r²SCAN+rVV10 predicts that BiPbO2F (P21/m, no. 11) (remark: doubtful) has a hole effective mass mh* harmonically averaged over directions of 1.589 m0. HSE06 predicts that ZnCd2MgSe4 (P3m1, no. 156) has a computed minimum direct band gap of 1.923 eV.